First-principles data

Sc6S5 (space group C2/m), (110) surface, 15.5 Å film
functional: HISS
calculated band-gap energy: 0.00 eV